DFT results

r²SCAN run on amorphous In-Ga-Zn-O (In:Ga:Zn = 2:2:1), In atom (bonded to 5 O at 2.02 to 2.27 Å) (the lower in coupling of 2 such), pristine structure from quench run 4 (remark: such values missed their lab check, which had only other elements; a learned potential made the glass) finished: nuclear quadrupole interaction constant C_Q(¹¹⁵In) = 153 MHz, electric-field-gradient (EFG) asymmetry η = 0.48
r²SCAN with semicore states run on InGaZnO4 in the amorphous phase, O atom (bonded to 2 In and 1 Ga at 1.80 to 2.13 Å), pristine structure from quench run 5 (remark: such values missed their lab check; a learned potential made the glass; the sign means little, as η is near 1) finished: C_Q(¹⁷O) = 4.46 MHz
r²SCAN+rVV10 run on a shorted capacitor of wurtzite AlN (0001) between Pt(111) electrodes, 12 cation planes thick, fcc Pt strained to fit the film, abrupt single-domain model (remark: not checked against measurements) finished: average out-of-plane polar displacement of cations relative to anions in the bulk = 0.59 Å
r²SCAN run on WNi4 (I4/m) finished: cell length a = 5.682 Å, lattice constant c = 3.517 Å; vs measured: a = 5.73 Å (tI10)
PBE0-D3(BJ)//ωB97X-D3(BJ) run on gas-phase dissociative electron attachment e⁻ + BMe2(OMe) → BMe(OMe)⁻ + CH3 (remark: not checked against measurements) finished: E_th (thermochemical, 0 K) = 4.22 eV
r²SCAN+rVV10 run on tetragonal (P42/nmc) HfO2 with Y on 6.25% of the cation sites and Nb on 6.25% of the cation sites, clamped to the polar phase's (001) plane at -2% biaxial strain, in its own lowest orientation, one quasi-random Hf28Y2Nb2O64 cell (remark: the tetragonal cell is distorted, and is tetragonal only on average) finished: effective coordination number of Y = 7.6, mean interatomic distance from Y to its bonded neighbors = 2.294 Å, effective coordination number of Hf = 6.5, mean interatomic distance from Hf to its bonded neighbors = 2.117 Å, effective coordination number of Nb = 4.4, mean interatomic distance from Nb to its bonded neighbors = 1.912 Å
r²SCAN with half a core hole run on amorphous In-Ga-Zn-O (In:Ga:Zn = 3:1:2), O atom (neighbours Zn at 1.92 Å (which has 4 O), Zn at 2.08 Å (4 O), In at 2.17 Å (6 O), In at 2.24 Å (5 O); 1.94 Å from the defect) at an O vacancy (charge +2; the missing O was bonded to 2 In and 1 Zn; nearest metals Zn at 2.0 Å, In at 2.3 Å, In at 2.6 Å, Ga at 3.2 Å and Zn at 3.3 Å), 1 eV broadening, energies calibrated against the measured ZnO peak (remark: such values missed their lab check; a learned potential made the glass) finished: oxygen K-edge XAS onset (0.25 Mb cross-section threshold) = 531.70 eV, E_centroid (O K-edge XAS, 528–548 eV) = 538.49 eV, O K-edge NEXAFS peak position (1st of 3) = 534.1 eV, position of the 2nd of 3 oxygen K-edge absorption peaks = 537.5 eV, energy of the 3rd of 3 peaks in the O K-edge XAS spectrum = 543.9 eV
r²SCAN+rVV10 run on bare W(110) slab, reaction MoCl5 → MoCl4* + Cl* at a full inhibitor layer of methanesulfonic acid (bound by MeSO3H → CH3SO3* + ½ H2; 6.1 per nm²), less one molecule per cell,, 1.48 nm² supercell (remark: not checked against measurements; the inhibitors move aside, over an unknown barrier) finished: ΔE_r for forming the adsorbed products from the non-interacting reactants = -2.10 eV
rev-vdW-DF2 run on Ru(cyclo[CH2CHCHCHCHCH])(PhEt) adsorbed on Ru(10-15), PhEt: ethylbenzene (remark: some starts fell apart, so it may be short-lived) finished: q_ads (Bader) = -0.86 e, work function shift on adsorption at 1 adsorbate per 1.69 nm² = -0.91 eV, wavenumber of the stiffest harmonic adsorbate mode = 3054 cm⁻¹
one-shot HSE06 on r²SCAN+rVV10 orbitals and geometries run on a free-standing (111) film of 5 cation layers cut from polar orthorhombic (Pca21) ZrO2, polar axis c, with 2 × (O replaced by 2 F) on each face per 46 Å² cell (remark: not checked against measurements) finished: total energy of the corresponding bulk phase relative to the bulk m-phase (P21/c) = 62.4 meV per cation
HSE06 on r²SCAN geometries run on amorphous In-Ga-Zn-O (In:Ga:Zn = 3:2:1), O atom (bonded to 2 In and 1 Zn; 3.77 Å from the defect) at interstitial H (charge +1; as a hydroxyl; nearest metals Ga at 2.4 Å, Ga at 2.7 Å, In at 2.8 Å, Ga at 3.1 Å and Ga at 3.4 Å) (remark: such values missed their lab check; a learned potential made the glass) finished: C_Q(¹⁷O) = 6.54 MHz
ωB97M(2) with measured sublimation enthalpies run on reaction Rh(EtCp)(chd)(g) + 9/4 (CH3)3CNH2(g) → Rh(s) + 79/8 C2H4(g) + 9/4 HCN(g), chd: 1,3-cyclohexadiene (remark: the same calculation in ωB97M-V missed its lab check) finished: reaction enthalpy at 298 K = 10.13 eV
rev-vdW-DF2 run on Pb on Se's site in free-standing monolayer 2H-WSe2 (remark: a lower bound, as the guest's own compounds aren't counted; not checked against measurements) finished: E^f(q = 0) at the W-rich limit, Pb chemical potential set by bulk fcc Pb = 2.16 eV, E^f(q = 0) at the Se-rich limit, Pb chemical potential set by bulk fcc Pb = 2.90 eV
HSE06 (relaxed in HSE06) run on hydrogen interstitial defect in amorphous In-Ga-Zn oxide of metal composition In:Ga:Zn = 1:3:2 (remark: a learned potential made the glass; not checked against measurements; the RPA puts such levels lower in energy) finished: standard deviation of ε(+1/-1) across sites (hydride only for q = -1) = 0.11 eV
optB88-vdW//rev-vdW-DF2 run on H2 adsorbed on Ir(111) precovered with 1.9 acac per nm², 1.61 nm² cell, acac: acetylacetonate (remark: the same calculation in rev-vdW-DF2 missed its lab check on clean surfaces; an adsorbed state may be short-lived) finished: adsorption energy (negative values indicate binding) = -0.12 eV
r²SCAN run on P6₃mc phase of ZnO with 2.08% of its zinc atoms replaced by molybdenum (8.8×10²⁰ cm⁻³), periodically doped with neutral impurities, r2SCAN cell parameters from before doping, excluding SOC (remark: not checked against measurements) finished: electron Fermi energy (E_F − E_c) from the unperturbed host band structure at the same carrier concentration = 1.471 eV, rigid-band density of states at the Fermi level of the undoped host at the same electron concentration = 2.6e+21 per eV per cm³
PBEsol run on atomic Si adsorbed on the Hf-terminated (110) facet of Hf2Si (structure type CuAl2), lowest-energy surface reconstruction found within the (1×1) cell (remark: not checked against measurements; this form of the face wouldn't be stable in equilibrium) finished: effective formation energy at 300 °C relative to the stoichiometric bulk crystal = 0.29 eV
r²SCAN run on Σ7 (321)[-111] symmetric tilt grain boundary in rock-salt TiN finished: r_void,max (void center to nearest nucleus) = 1.97 Å
HSE06 on r²SCAN geometries run on amorphous In-Ga-Zn-O (In:Ga:Zn = 1:1:4), Zn atom (bonded to 4 O; 3.45 Å from the defect) at an O vacancy holding one H (charge +1; as H on metal; the missing O was bonded to 4 Zn; nearest metals Zn at 2.0 Å, Zn at 2.0 Å, Zn at 2.0 Å, Zn at 3.0 Å and Zn at 3.4 Å) (remark: such values missed their lab check; a learned potential made the glass; the sign means little, as η is near 1) finished: zinc-67 quadrupolar coupling C_Q = -32.8 MHz
HSE06 on r²SCAN geometries run on amorphous In-Ga-O with In:Ga = 1:2, Ga atom (neighbours O at 1.82, 1.86 and 1.95 Å; H at 1.58 Å; nearest metal Ga at 2.91 Å; 1.58 Å from the defect) at an O vacancy holding one H (charge 0; as H on metal; the missing O was bonded to 2 Ga; nearest metals Ga at 1.6 Å, Ga at 1.9 Å, Ga at 2.6 Å, In at 3.2 Å and Ga at 3.5 Å) (remark: not checked against measurements; a learned potential made the glass; it may ionize in a larger cell; this method's Ga and In couplings were 30 to 70% too small in two measured radicals; the isotropic part lacks core polarization; this form is never the stable one in HSE06) finished: isotropic hyperfine coupling a_iso of gallium-69 = -154 MHz, gallium-69 principal hyperfine value of least magnitude = -128 MHz, ⁶⁹Ga hyperfine principal value (intermediate in magnitude) = -164 MHz, largest-magnitude ⁶⁹Ga A-tensor principal component = -169 MHz
transition-state theory on r²SCAN+rVV10 run on β-Si3N4(0001) with 6.0 OH and 6.0 NH per nm², carrying the product of O-H* + MoCl5 → O-MoCl4* + HCl, reaction MoCl4* + H2 → MoHCl3* + HCl, 1.50 nm² surface unit cell, gas-phase pressure of 10 Pa (remark: not checked against measurements; the precursor's own reaction is doubtful; the slab has a lower form) finished: decadic logarithm of the rate constant for release of the gaseous product from the surface in s⁻¹ at 250 °C = 12.2, lg of the reactive collision probability at the surface at 250 °C = -12.6
HISS + transition-state theory with r²SCAN prefactors run on V_O defect in amorphous Ga-Zn oxide, Ga/Zn = 2/1, realization no. 7 of the 168-atom cell (remark: a learned potential made the glass; not checked against measurements; the highest saddle's energy is only estimated; corrected for the glass's own relaxation) finished: common logarithm of the defect's effective diffusion coefficient in cm² s⁻¹, 100 °C, E_F = E_C, trapping at charge 0 included = -37.1, common logarithm of the defect's effective diffusion coefficient in cm² s⁻¹, 200 °C, E_F = E_C, trapping at charge 0 included = -29.6, common logarithm of the defect's effective diffusion coefficient in cm² s⁻¹, 300 °C, E_F = E_C, trapping at charge 0 included = -24.6, common logarithm of the defect's effective diffusion coefficient in cm² s⁻¹, 400 °C, E_F = E_C, trapping at charge 0 included = -21.2
DD-RSH-CAM run on α-Al2O3, barium incorporated on the aluminum sublattice finished: minimum Ba–O interatomic distance in charge state +3 = 2.17 Å, magnitude of the Ba displacement from its lattice site for defect charge +3 = 0.69 Å, minimum Ba–O interatomic distance in charge state +2 = 2.23 Å, magnitude of the Ba displacement from its lattice site for defect charge +2 = 0.54 Å, minimum Ba–O interatomic distance in charge state +1 = 2.21 Å, magnitude of the Ba displacement from its lattice site for defect charge +1 = 0.58 Å
r²SCAN+rVV10 run on Si(111) with one F on each top Si atom, etch step (*Si)3SiF + HF(g) → (*Si)2SiF2 + *SiH (HF breaking the Si-Si back bond), 1.15 nm² surface cell finished: length of the newly formed Si-F bond in the product = 1.60 Å, length of the newly formed Si-H bond in the product = 1.50 Å